| compound | space group | functional | remark | B_0 [GPa] |
|---|---|---|---|---|
| RbPtO6I | P312 | DFT (PBEsol) | - | 56 |
| MgZn5Se4Te2 | P31m | DFT (PBEsol) | - | 56 |
| YCoC2 | Amm2 | PET-OMAD-S (machine-learned potential) | - | 176 |
| HfSr6O8 | No. 225 | DFT (PBEsol) | - | 93 |
| Al2Ag4YGd5 | No. 139 | SevenNet-0 (machine-learned potential) | - | 60 |
| AlGaBAs3 | No. 156 | PET-OMat-S (machine-learned potential) | - | 75 |
| Au3VNb3 | No. 187 | PET-OMat-S (machine-learned potential) | not the ground state | 160 |
| In4NP2Bi | No. 156 | PET-MAD-S 1.6 (machine-learned potential) | - | 61 |